{"formula": "initially clean Ir(111) after adsorption of 3.9 I atoms per nm²", "case": "reaction I(g) → I(surface), 0.76 nm² cell", "xc": "RPBE//r2SCAN+rVV10", "remark": "r2SCAN+rVV10 missed its lab check", "mean reaction energy between zero coverage and this coverage [eV]": -2.20}
{"formula": "otherwise hydrogen-covered silicon (001)-(2×1) surface with SB steps in the rebonded configuration", "case": "reaction PH2C(CH3)3(g) → PHC(CH3)3* + H* (dissociative adsorption) at two neighbouring rebonded atoms at a step's foot (bare Si and bare Si), 4.73 nm² cell", "xc": "transition-state theory on RPBE//r2SCAN+rVV10", "remark": "r2SCAN+rVV10 missed its lab check on barriers", "log₁₀ of the first-order rate constant for reaction from the adsorbed state, in s⁻¹, at 400 °C": 12.0, "log₁₀ of the first-order rate constant for reaction from the adsorbed state, in s⁻¹, at 600 °C": 12.2, "log₁₀ of the first-order rate constant for reaction from the adsorbed state, in s⁻¹, at 800 °C": 12.3, "log₁₀ of the first-order rate constant for reaction from the adsorbed state, in s⁻¹, at 1000 °C": 12.4}
{"formula": "splitting of Rh(CH₂CHCH₂)₃* into Rh(CH₂CHCH₂)₂* and CH₂CHCH₂* on the (111) face of rhodium with preadsorbed oxygen at 5.1 × 10¹⁴ cm⁻²", "case": "1.57 nm² cell", "xc": "harmonic transition-state theory on optB88-vdW//rev-vdW-DF2", "remark": "the same calculation in rev-vdW-DF2 missed its lab check on clean surfaces' barriers; only an estimate, as no saddle converged; may be too fast, as any rise to the separated fragments isn't counted", "200 °C forward rate constant, log10(k/s⁻¹)": 7.8, "300 °C forward rate constant, log10(k/s⁻¹)": 8.6, "400 °C forward rate constant, log10(k/s⁻¹)": 9.2}
{"formula": "surface reaction CH₂C_ads → CHC_ads + H_ads on single-crystal Mo(321)", "xc": "r2SCAN+rVV10//rev-vdW-DF2", "remark": "the same calculation in rev-vdW-DF2 missed its lab check", "reaction barrier measured from the adsorbed reactant [eV]": 0.48}
{"formula": "gaseous IrCp(vtms)(CO)", "case": "vtms: vinyltrimethylsilane", "xc": "PBE0-D3(BJ)", "dipole moment μ [D]": 2.67, "highest occupied molecular orbital (HOMO) energy [eV]": -5.99, "computed frontier orbital energy gap [eV]": 5.63, "E_ZPVE [kJ mol⁻¹]": 655.0, "S⦵(298 K) [J/(mol K)]": 555, "harmonic vibrational frequency of the most intense IR band [1/cm]": 2080}
{"formula": "InGaZnO₄ (amorphous)", "case": "O atom (bonded to 2 In and 2 Ga; 2.99 Å from the defect) at an O vacancy holding two H (charge +2; as one H on metal and a hydroxyl; the missing O was bonded to 3 In and 1 Zn; nearest metals In at 2.0 Å, In at 2.3 Å, In at 2.4 Å, Zn at 2.4 Å and Zn at 3.0 Å)", "xc": "r2SCAN", "remark": "such values missed their lab check; a learned potential made the glass; the sign means little, as η is near 1", "oxygen-17 quadrupolar coupling C_Q [MHz]": 2.04, "asymmetry parameter η of the electric field gradient tensor": 0.94}
{"formula": "gas-phase reaction Hf(N(CH3)2)3Cp + cyclo[NHSiH2NHSiH2] → Hf(cyclo[NSiH2NHSiH2])(N(CH3)2)3 + CpH", "case": "second reactant: a molecular model of a silazane ring of two Si; surface modeled: silicon nitride", "xc": "transition-state theory with Eckart tunneling on r2SCAN-D4//ωB97X-D3(BJ)", "remark": "not checked against measurements; a structure keeps a stray imaginary mode", "decadic logarithm of the reaction rate constant in cm³ per molecule per second at 100 °C in the high-pressure limit": -27.1, "decadic logarithm of the reaction rate constant in cm³ per molecule per second at 200 °C in the high-pressure limit": -24.8, "decadic logarithm of the reaction rate constant in cm³ per molecule per second at 300 °C in the high-pressure limit": -23.3, "decadic logarithm of the reaction rate constant in cm³ per molecule per second at 400 °C in the high-pressure limit": -22.2}
{"formula": "amorphous ternary oxide containing indium and gallium in a mole ratio of 3 to 1", "case": "O atom (bonded to 3 In and 1 Ga; 2.95 Å from the defect) at an O vacancy (charge 0; the missing O was bonded to 2 In and 1 Ga; nearest metals Ga at 1.6 Å, In at 2.0 Å, In at 2.2 Å, Ga at 3.0 Å and In at 3.5 Å)", "xc": "r2SCAN", "remark": "such values missed their lab check; a learned potential made the glass", "oxygen-17 quadrupolar coupling C_Q [MHz]": 1.14, "asymmetry parameter η of the electric field gradient tensor": 0.32}
{"formula": "isolated neutral Sc–Sr atom pair", "case": "lowest electronic state found, spin-unrestricted", "xc": "scalar-relativistic r2SCAN", "net unpaired electron count at an internuclear distance of 0.25 Å": 3, "net unpaired electron count at an internuclear distance of 0.3 Å": 3, "net unpaired electron count at an internuclear distance of 0.4 Å": 1, "net unpaired electron count at an internuclear distance of 0.45 Å": 1, "net unpaired electron count at an internuclear distance of 0.5 Å": 1, "net unpaired electron count at an internuclear distance of 0.6 Å": 3}
{"formula": "niobium", "sg": "Im3̄m", "case": "oxygen interstitial migration", "xc": "RPBE on rescaled r2SCAN geometries", "remark": "the same calculation in r2SCAN missed its lab check on diffusivities", "activation barrier for 3D migration neglecting zero-point vibrational energy [eV]": 0.96, "ZPE-corrected 3D migration barrier (ZPE from r2SCAN) [eV]": 0.94}
{"formula": "Al(C₂H₅)I* → AlI* + C₂H₅* on Al-terminated Al₃Ta(110)", "xc": "RPBE//rev-vdW-DF2", "remark": "this method puts whole depositions too far uphill; the surface itself rearranges", "surface reaction energy ΔE, each adsorbate in its own cell [eV]": 0.53}
{"formula": "O interstitial in amorphous In-Ga-Zn-O (In:Ga:Zn = 1:1:2)", "case": "at a site where it rests at charge 0 as a peroxide ion, with O bonded to Zn at 1.96 Å, In at 2.16 Å, and O bonded to Zn at 2.00 Å, Zn at 2.25 Å", "xc": "DD-PBE0", "remark": "a learned potential made the glass; not checked against measurements, and a related check on crystals missed; one site in one model", "(0/2-) transition level below the conduction band [eV]": 1.26, "(0/2-) transition level above the valence band [eV]": 2.28}
{"formula": "gas-phase reaction Mo(CO)5(NMe3) → Mo(CO)5 + NMe3", "xc": "a collision-limit estimate on CCSD(T)//PBE0-D3(BJ)", "remark": "not checked against measurements", "log10 of the upper limit to the high-pressure-limit rate constant (s⁻¹) at 200 °C": 2.6, "log10 of the upper limit to the high-pressure-limit rate constant (s⁻¹) at 300 °C": 5.3, "log10 of the upper limit to the high-pressure-limit rate constant (s⁻¹) at 400 °C": 7.2}
{"formula": "WI4 adsorbed on W(110)", "xc": "r2SCAN+rVV10//rev-vdW-DF2", "remark": "the same calculation in rev-vdW-DF2 missed its lab check; some starts fell apart, so it may be short-lived", "adsorption energy, with more negative values meaning stronger binding [eV]": -7.72, "formation energy relative to W(s), HI(g) and H₂(g) [eV]": -8.17}
{"formula": "splitting of chemisorbed SiCl₃ into adsorbed SiCl₂ and a chlorine adatom on Si-terminated NbSi₂(101̄2)", "xc": "optB88-vdW//rev-vdW-DF2", "remark": "not checked against measurements", "surface reaction energy ΔE, each adsorbate in its own cell [eV]": -0.38}
{"formula": "Al", "sg": "Fm-3m", "case": "interstitial F, most stable site, F next to 4 Al", "xc": "r2SCAN", "remark": "rough, from a coarse k-mesh", "trace of the relaxation volume tensor [Å3]": 10.9}
{"formula": "OH-terminated amorphous HfO₂ (6.7 OH nm⁻²)", "case": "MoO2Cl2 adsorbed on a full inhibitor layer of 3-hexyne (bound by hexyne + H* → C6H11*; 2.5 per nm²), 1.19 nm² cell", "xc": "r2SCAN+rVV10", "remark": "one patch of a glass that a learned potential made", "d_min(O_molecule–H_surface) [Å]": 2.19, "height of the precursor Mo atom above the topmost heavy atom of the undisturbed layer [Å]": 0.4, "total Bader charge of the adsorbed molecule [e]": -0.02}
{"formula": "β-silicon nitride", "case": "Ge_Si center, charge -2, Ge relaxed off the site, like an interstitial beside a vacancy, no free-carrier scattering, 1e20 defects/cm³, averaged over directions", "xc": "HSE06 (partly with r2SCAN force constants) + T-matrix and Boltzmann transport", "remark": "the same calculation in r2SCAN missed its lab check on dopants that give free carriers; the defect's scattering is probably a little low; may not be converged in the phonon mesh; this method makes the pure crystal's conductivity far too high", "extra thermal resistivity at T = 300 K [m K/kW]": 7.8}
{"formula": "wurtzite-structure AlN containing 25 at.% beryllium and 25 at.% tin relative to total cations", "case": "stress-free, one quasi-random Al24Be12Sn12N48 cell, single domain", "xc": "LDA", "remark": "not checked against measurements", "elastic constant C11 [GPa]": 320, "elastic constant C12 [GPa]": 115, "elastic constant C13 [GPa]": 110, "elastic constant C33 [GPa]": 321, "elastic constant C44 [GPa]": 94}
{"formula": "copper", "sg": "Fm3̄m", "case": "freestanding 3.03 nm (110) film, 24 atomic layers", "xc": "r2SCAN", "density of states at the Fermi level [states/(eV atom)]": 0.274}
{"formula": "OH-terminated amorphous SiO₂ (4.1 OH nm⁻²)", "case": "tetrakis(dimethylamido)hafnium adsorbed on a full inhibitor layer of (3-aminopropyl)triethoxysilane (bound by APTES + H* → SiC7H18NO2* + C2H6O; 1.4 per nm²), 1.45 nm² cell", "xc": "transition-state theory on ωB97M-V//r2SCAN+rVV10", "remark": "not checked against measurements; one patch of a glass that a learned potential made; the slab has a lower form; with estimated vibrations", "activation energy for molecular desorption from the Arrhenius equation at 250 °C [eV]": 0.75, "common logarithm of k_des in s⁻¹ for the molecularly adsorbed species leaving intact at 150 °C": 10.2, "common logarithm of k_des in s⁻¹ for the molecularly adsorbed species leaving intact at 250 °C": 11.9, "common logarithm of k_des in s⁻¹ for the molecularly adsorbed species leaving intact at 350 °C": 13.0}
{"formula": "the gas-phase dissociative ionization e⁻ + Zn(CH2Ph)Cl → Zn(CH2Ph)⁺ + Cl + 2 e⁻", "xc": "B2GP-PLYP-D3(BJ)//ωB97X-D3(BJ)", "remark": "not checked against measurements", "reaction threshold energy from thermochemistry at 0 K [eV]": 11.13}
{"formula": "the gas-phase dissociative ionization e⁻ + POCl3 → PCl3⁺ + O + 2 e⁻", "xc": "PBE0-D3(BJ)//ωB97X-D3(BJ)", "remark": "not checked against measurements", "reaction threshold energy from thermochemistry at 0 K [eV]": 14.76}
{"formula": "hcp Ru(0001) with an ordered adlayer of one O atom per two primitive surface cells", "case": "p(2×1) pattern, 13 Å² surface cell", "xc": "r2SCAN + Boltzmann transport", "remark": "this method missed its lab check; the layer's order was imposed", "non-specularity 1 − p of electron scattering (0 if specular)": 0.323, "dρ/d(1/t) per surface in the thick-film limit [μΩ cm nm]": 2.31}
{"formula": "O vacancy whose neighbors include 2 N in place of 2 O, near the interface of a-HfO₂ on a-In₃GaZn₂O₈", "case": "0.5 Å into the amorphous In3GaZn2O8 from interface 1", "xc": "r2SCAN", "remark": "one site in one model; a lower structure may be missing; the defect moves or rebonds away from this site; a nearby site is lower; a lower state of another sort isn't counted; not checked against measurements", "ΔE_pass vs. gas-phase N₂ and O₂ molecules, negative if exothermic, E_F at the mid-gap of a-In₃GaZn₂O₈ [eV]": 7.13}
{"formula": "Be-substituted m-phase Hf₀.₅Zr₀.₅O₂ (P21/c) with a Be cation fraction of 3.12% and a compensating O-vacancy fraction of 1.56%", "case": "clamped to the polar phase's (111) plane at -2% biaxial strain, in its own lowest orientation, one quasi-random Zr16Hf15BeO63 cell", "xc": "r2SCAN+rVV10", "remark": "the monoclinic phase is strongly distorted", "mean Be charge state from Bader partitioning, positive for electron loss [e]": 1.76, "mean Hf charge state from Bader partitioning, positive for electron loss [e]": 2.72, "mean Zr charge state from Bader partitioning, positive for electron loss [e]": 2.69, "mean O charge state from Bader partitioning, positive for electron loss [e]": -1.36}
{"formula": "the aqueous equilibrium [Cd(H2O)7]²⁺ + C2H4O7P2⁴⁻ ⇌ [Cd(C2H4O7P2)(H2O)4]²⁻ + 3 H2O", "case": "ligand, in any protonation state: 1-hydroxyethane-1,1-diphosphonate", "xc": "ωB97M-V/SMD//B3LYP-D4 with 12 explicit outer waters", "remark": "this method missed its lab check; the method's mean absolute error on like measurements is 1.8 log units", "log10 of the association constant at 25 °C": 12.8, "Δ_rG° at 25 °C [kJ mol⁻¹]": -73.2}
{"formula": "hexagonal cadmium sulfide", "case": "Alᵢ center", "xc": "HSE06 + a hydrogenic model with r2SCAN's band mass", "remark": "a lower state may be missing; the guest may have taken a host atom's site; this method missed its lab check", "(+/0) donor level above the valence band [eV]": 2.20, "(+/0) donor level below the conduction band [eV]": 0.03}
{"formula": "single Re adatom on a free-standing pristine hexagonal SiO₂ bilayer", "xc": "r2SCAN+rVV10", "remark": "not checked against measurements", "penetration barrier through the sheet from the landing site [eV]": 1.18}
{"formula": "cyclic surface species cyclo[CCHCHCHCH] on the mixed aluminum/iridium-terminated IrAl(110) face", "xc": "rev-vdW-DF2", "shortest C–Ir bond length between adsorbate and surface [Å]": 2.10, "shortest C–Al bond length between adsorbate and surface [Å]": 2.26, "longest C-C bond length in the adsorbate [Å]": 1.49, "longest C-H bond length in the adsorbate [Å]": 1.10}
{"formula": "gas-phase reaction Mo(NEt2)6 → MoH(NEt2)5 + EtN=CHMe", "xc": "PBE0-D3(BJ)", "remark": "not checked against measurements; a species has a lower, rearranged form", "298 K reaction enthalpy [kJ mol⁻¹]": 104.9, "entropy of reaction at 298 K and 1 bar [J/(mol K)]": 233}
{"formula": "one He atom on free-standing monolayer 1H-MoS2 with two neighbouring S vacancies in the upper face", "xc": "HSE06-D3(BJ) on r2SCAN+rVV10 geometries", "remark": "r2SCAN+rVV10 missed its lab check on the few such cases measured; partly strain, at r2SCAN+rVV10's lattice constant", "relative energy of the membrane-crossing TS (free gas + sheet = 0) [eV]": 4.89, "barrier to pass through the sheet from its physisorption well on the upper side [eV]": 4.92}